Simulation summary

## LN-type zinc tin trioxide, (11-20) biaxial strain, ε_∥ = +3%, ε_⊥ = 0
r2SCAN results
energy difference ΔE with respect to the unstrained lattice: 25.18 meV/atom
mean in-plane stress σ_∥ (positive = tensile): 11.16 GPa

## chalcopyrite zinc silicon diphosphide (I-42d), -3% [110] uniaxial strain, lateral dimensions fixed
PBEsol results
energy difference ΔE with respect to the unstrained lattice: 9.614 meV/atom
tension-positive uniaxial stress: -5.615 GPa

## hcp elemental ruthenium, -1% [1-100] uniaxial strain
EAM (force field) results
energy difference ΔE with respect to the unstrained lattice: 1.949 meV/atom
tension-positive uniaxial stress: -4.506 GPa

## HfNb2N (P4/nmm), +2% (001) biaxial strain
HSE06 results
energy difference ΔE with respect to the unstrained lattice: 9.806 meV/atom
mean in-plane stress σ_∥ (positive = tensile): 5.406 GPa

## cubic zinc monoselenide, +3% [110] uniaxial strain
r2SCAN+D3(BJ) results
energy difference ΔE with respect to the unstrained lattice: 4.698 meV/atom
tension-positive uniaxial stress: 2.383 GPa

## Ga3AlAs2Sb2 (Pmm2), -0.8% (100) biaxial strain
PBEsol results
energy difference ΔE with respect to the unstrained lattice: 1.308 meV/atom
mean in-plane stress σ_∥ (positive = tensile): -1.030 GPa

## CdSe (cadmium(II) selenide) (Fm-3m), -1% (001) biaxial strain
PET-MAD-S 1.6 (machine-learned potential) results
energy difference ΔE with respect to the unstrained lattice: 1.830 meV/atom
mean in-plane stress σ_∥ (positive = tensile): -1.307 GPa

## Ti4Pt4In2BiSb (I-4), +4.5% [110] uniaxial strain
r2SCAN+D3(BJ)-ATM results
energy difference ΔE with respect to the unstrained lattice: 18.94 meV/atom
tension-positive uniaxial stress: 6.856 GPa

## A15 Nb3Ir, +0.5% (001) biaxial strain
MACE-MPA-0 (machine-learned potential) results
energy difference ΔE with respect to the unstrained lattice: 1.028 meV/atom
mean in-plane stress σ_∥ (positive = tensile): 1.883 GPa

## chalcopyrite zinc tin nitride, -1% [001] uniaxial strain
PBEsol results
energy difference ΔE with respect to the unstrained lattice: 0.474 meV/atom
tension-positive uniaxial stress: -1.058 GPa

## K2CaSn2S4 (C2/m), +3.6% biaxial strain in the (100) plane, other dimensions held
r2SCAN results
energy difference ΔE with respect to the unstrained lattice: 11.65 meV/atom
mean in-plane stress σ_∥ (positive = tensile): 1.565 GPa

## Ga5Al2P3Sb4 (R3m), (0001) biaxial strain, ε_∥ = +3%, ε_⊥ = 0
HSE12s+SOC results
energy difference ΔE with respect to the unstrained lattice: 21.27 meV/atom
mean in-plane stress σ_∥ (positive = tensile): 4.218 GPa

## CoB (cobalt monoboride) (Pnma), +3% (010) biaxial strain
MACE-MPA-0 (machine-learned potential) results
energy difference ΔE with respect to the unstrained lattice: 12.80 meV/atom
mean in-plane stress σ_∥ (positive = tensile): 8.194 GPa

## SnSi7 (R3m), -2% biaxial strain in the (0001) plane
PBEsol results
energy difference ΔE with respect to the unstrained lattice: 10.13 meV/atom
mean in-plane stress σ_∥ (positive = tensile): -3.854 GPa

## ZnMoN2 (P63/mmc), (0001) biaxial strain, ε_∥ = +1%, ε_⊥ = 0
PBEsol results
energy difference ΔE with respect to the unstrained lattice: 3.607 meV/atom
mean in-plane stress σ_∥ (positive = tensile): 7.009 GPa

## gamma-Sr2GeSe4, -2.25% (001) biaxial strain
r2SCAN results
energy difference ΔE with respect to the unstrained lattice: 4.837 meV/atom
mean in-plane stress σ_∥ (positive = tensile): -1.202 GPa